[r²SCAN with a full core hole] amorphous InGaZnO4, O atom (neighbours Ga at 1.98 Å (which has 5 O), In at 2.08 Å (4 O), In at 2.16 Å (6 O), In at 2.32 Å (7 O); 4.0 Å from the defect) at an O vacancy (charge +2; the missing O was bonded to 1 In, 2 Ga and 1 Zn; nearest metals Ga at 2.2 Å, Ga at 2.2 Å, In at 2.3 Å, Zn at 2.7 Å and In at 3.3 Å), 1 eV broadening, energy scale calibrated to ZnO's measured peak (remark: not checked against measurements; a learned potential made the glass): O K-edge absorption intensity at the top of peak 1 of 2 (as a cross section) = 1.06 Mb, σ_peak (O K-edge, 2nd of 2 peaks) = 0.70 Mb
[r²SCAN with a full core hole] amorphous In-Ga-Zn-O (In:Ga:Zn = 2:2:1), mean spectrum of 32 random O atoms, undefected, smeared by 1 eV, with the energy correction that puts the ZnO peak at its measured position (remark: not checked against measurements; a learned potential made the glass): O K-edge XANES peak cross-section (only peak) = 0.92 Mb
[r²SCAN with a full core hole] amorphous In-Ga-Zn oxide (In:Ga:Zn = 1:3:6), O atom (neighbours Zn at 1.97 Å (which has 4 O), Zn at 2.00 Å (4 O), In at 2.03 Å (5 O); 2.81 Å from the defect) at an O vacancy (charge 0; the missing O was bonded to 1 In, 2 Ga and 1 Zn; nearest metals Ga at 1.6 Å, Ga at 1.7 Å, Zn at 1.8 Å, In at 2.8 Å and Ga at 3.2 Å), 1 eV broadening, energy scale calibrated to ZnO's measured peak (remark: not checked against measurements; a learned potential made the glass): O K-edge absorption intensity at the top of peak 1 of 3 (as a cross section) = 0.97 Mb, σ_peak (O K-edge, 2nd of 3 peaks) = 0.65 Mb, O K-edge XAS peak height (absolute cross section, 3rd of 3 peaks) = 0.73 Mb
[r²SCAN with half a core hole] amorphous In-Ga-Zn-O (In:Ga:Zn = 1:3:2), O atom (neighbours Zn at 1.85 Å (which has 4 O), Ga at 1.85 Å (4 O), Ga at 1.88 Å (4 O)), pristine, quenched model 4, 1 eV broadening, energies calibrated against the measured ZnO peak (remark: not checked against measurements; a learned potential made the glass): O K-edge absorption intensity at the top of peak 1 of 2 (as a cross section) = 1.24 Mb, σ_peak (O K-edge, 2nd of 2 peaks) = 0.52 Mb
[LAK with a full core hole on r²SCAN geometries] amorphous In-Ga-Zn-O (In:Ga:Zn = 5:1:6), O atom (of a hydroxyl; neighbours Zn at 2.12 Å (which has 4 O), Zn at 2.18 Å (4 O), In at 2.22 Å (5 O); H at 0.972 Å; 0.97 Å from the defect) at interstitial H (charge +1; as a hydroxyl; nearest metals Zn at 2.5 Å, Zn at 2.6 Å, In at 2.7 Å, In at 3.0 Å and Zn at 3.3 Å), broadening width 1 eV, energies corrected to reproduce the experimental peak in ZnO (remark: not checked against measurements; a learned potential made the glass): O K-edge absorption intensity at the top of peak 1 of 2 (as a cross section) = 1.37 Mb, σ_peak (O K-edge, 2nd of 2 peaks) = 0.90 Mb
[r²SCAN with a full core hole] amorphous In-Ga-Zn-O (In:Ga:Zn = 3:1:1), O atom (neighbours In at 2.03 Å (which has 6 O), In at 2.06 Å (6 O), In at 2.09 Å (6 O)), pristine, quenched model 2, 1 eV broadening, energies calibrated against the measured ZnO peak (remark: not checked against measurements; a learned potential made the glass): O K-edge absorption intensity at the top of peak 1 of 2 (as a cross section) = 0.72 Mb, σ_peak (O K-edge, 2nd of 2 peaks) = 1.08 Mb
[r²SCAN with a full core hole] a-In-Ga-O (cation ratio In:Ga = 3:1), O atom (of a hydroxyl; neighbours In at 2.22 Å (which has 6 O), In at 2.26 Å (6 O), In at 2.60 Å (7 O); H at 0.975 Å; 0.97 Å from the defect) at interstitial H (charge +1; as a hydroxyl; nearest metals In at 2.6 Å, In at 2.7 Å, In at 2.8 Å, Ga at 2.9 Å and In at 3.5 Å), broadening width 1 eV, energies corrected to reproduce the experimental peak in ZnO (remark: not checked against measurements; a learned potential made the glass): O K-edge absorption intensity at the top of peak 1 of 2 (as a cross section) = 1.28 Mb, σ_peak (O K-edge, 2nd of 2 peaks) = 1.02 Mb
[r²SCAN with half a core hole] amorphous In-Ga oxide (In:Ga = 1:1), O atom (neighbours Ga at 1.85 Å (which has 5 O), In at 2.01 Å (5 O), In at 2.25 Å (6 O)), defect-free, quenched sample 1, 1 eV broadening, energy scale calibrated to ZnO's measured peak (remark: not checked against measurements; a learned potential made the glass): O K-edge absorption intensity at the top of peak 1 of 4 (as a cross section) = 1.14 Mb, σ_peak (O K-edge, 2nd of 4 peaks) = 0.83 Mb, O K-edge XAS peak height (absolute cross section, 3rd of 4 peaks) = 0.74 Mb, O K-edge XAS peak cross-section (peak 4 of 4) = 0.43 Mb
[r²SCAN with a full core hole] amorphous In-Ga-Zn-O (In:Ga:Zn = 2:1:2), O atom (neighbours Ga at 1.86 Å (which has 5 O), Ga at 1.91 Å (5 O), In at 2.15 Å (5 O)), pristine, quenched model 1, 1 eV broadening, energies calibrated against the measured ZnO peak (remark: not checked against measurements; a learned potential made the glass): O K-edge absorption intensity at the top of peak 1 of 3 (as a cross section) = 1.10 Mb, σ_peak (O K-edge, 2nd of 3 peaks) = 0.86 Mb, O K-edge XAS peak height (absolute cross section, 3rd of 3 peaks) = 0.76 Mb
[r²SCAN with half a core hole] am-Ga2O3, O atom (neighbours Ga at 1.87 Å (which has 4 O), Ga at 1.91 Å (4 O), Ga at 1.93 Å (5 O); 2.3 Å from the defect) at an O vacancy (charge +2; the missing O was bonded to 3 Ga; nearest metals Ga at 2.0 Å, Ga at 2.1 Å, Ga at 2.7 Å, Ga at 3.0 Å and Ga at 3.0 Å), broadening width 1 eV, energies corrected to reproduce the experimental peak in ZnO (remark: not checked against measurements; a learned potential made the glass): O K-edge absorption intensity at the top of peak 1 of 3 (as a cross section) = 1.37 Mb, σ_peak (O K-edge, 2nd of 3 peaks) = 1.23 Mb, O K-edge XAS peak height (absolute cross section, 3rd of 3 peaks) = 0.58 Mb
[r²SCAN with a full core hole] amorphous In-Ga-Zn-O (In:Ga:Zn = 4:2:3), O atom (neighbours Ga at 2.03 Å (which has 5 O), In at 2.07 Å (5 O), In at 2.16 Å (5 O)), pristine, quenched model 2, 1 eV broadening, energies calibrated against the measured ZnO peak (remark: not checked against measurements; a learned potential made the glass): O K-edge absorption intensity at the top of peak 1 of 5 (as a cross section) = 0.71 Mb, σ_peak (O K-edge, 2nd of 5 peaks) = 0.76 Mb, O K-edge XAS peak height (absolute cross section, 3rd of 5 peaks) = 0.68 Mb, O K-edge XAS peak cross-section (peak 4 of 5) = 0.67 Mb, O K-edge XAS peak cross-section (peak 5 of 5) = 0.64 Mb
[r²SCAN with a full core hole] amorphous In-Ga-Zn-O (In:Ga:Zn = 1:1:4), O atom (neighbours Ga at 1.86 Å (which has 4 O), Ga at 1.91 Å (4 O), Zn at 2.06 Å (4 O)), pristine, quenched model 3, 1 eV broadening, energies calibrated against the measured ZnO peak (remark: not checked against measurements; a learned potential made the glass): O K-edge absorption intensity at the top of peak 1 of 2 (as a cross section) = 1.08 Mb, σ_peak (O K-edge, 2nd of 2 peaks) = 1.29 Mb
[r²SCAN with a full core hole] amorphous In-Ga-Zn oxide (In:Ga:Zn = 3:1:2), O atom (neighbours Ga at 1.85 Å (which has 4 O), In at 2.11 Å (5 O), In at 2.13 Å (6 O)), defect-free, quenched sample 4, 1 eV broadening, energy scale calibrated to ZnO's measured peak (remark: not checked against measurements; a learned potential made the glass): O K-edge absorption intensity at the top of peak 1 of 2 (as a cross section) = 0.78 Mb, σ_peak (O K-edge, 2nd of 2 peaks) = 1.29 Mb
[LAK with a full core hole on r²SCAN geometries] amorphous In-Zn oxide (In:Zn = 1:3), O atom (neighbours Zn at 2.00 Å (which has 5 O), In at 2.03 Å (5 O), In at 2.05 Å (4 O); 2.31 Å from the defect) at an O vacancy (charge +2; the missing O was bonded to 2 In and 2 Zn; nearest metals In at 2.1 Å, Zn at 2.6 Å, Zn at 2.6 Å, In at 2.7 Å and Zn at 3.2 Å), 1 eV broadening, energy scale calibrated to ZnO's measured peak (remark: not checked against measurements; a learned potential made the glass; includes a lasting rearrangement of the glass): O K-edge absorption intensity at the top of peak 1 of 4 (as a cross section) = 0.69 Mb, σ_peak (O K-edge, 2nd of 4 peaks) = 0.68 Mb, O K-edge XAS peak height (absolute cross section, 3rd of 4 peaks) = 0.84 Mb, O K-edge XAS peak cross-section (peak 4 of 4) = 0.38 Mb
[r²SCAN with a full core hole] am-In2O3, O atom (neighbours In at 2.11 Å (which has 5 O), In at 2.22 Å (6 O), In at 2.23 Å (6 O), In at 2.26 Å (6 O)), pristine, quenched model 1, 1 eV broadening, energies calibrated against the measured ZnO peak (remark: not checked against measurements; a learned potential made the glass): O K-edge absorption intensity at the top of peak 1 of 2 (as a cross section) = 1.13 Mb, σ_peak (O K-edge, 2nd of 2 peaks) = 0.75 Mb
[r²SCAN with a full core hole] amorphous In-Ga-Zn oxide (In:Ga:Zn = 1:2:1), O atom (neighbours Ga at 1.82 Å (which has 5 O), In at 2.11 Å (6 O), In at 2.16 Å (5 O)), defect-free, quenched sample 1, 1 eV broadening, energy scale calibrated to ZnO's measured peak (remark: not checked against measurements; a learned potential made the glass): O K-edge absorption intensity at the top of peak 1 of 3 (as a cross section) = 0.90 Mb, σ_peak (O K-edge, 2nd of 3 peaks) = 0.93 Mb, O K-edge XAS peak height (absolute cross section, 3rd of 3 peaks) = 0.51 Mb